DFT results

## Rb2Sc6S9 in P-31m
r2SCAN meta-GGA results
net magnetization: 0.0 Bohr magnetons per atom

## SrMgSn2O6 in R-3
r2SCAN+rVV10 results
net magnetization: 0.0 Bohr magnetons per atom

## BaSrLuSi2O2S4F3 in P-4m2
r2SCAN meta-GGA results
net magnetization: 0.0 Bohr magnetons per atom

## TaVO2F6 in Amm2
r2SCAN+rVV10 results
net magnetization: 0.0 Bohr magnetons per atom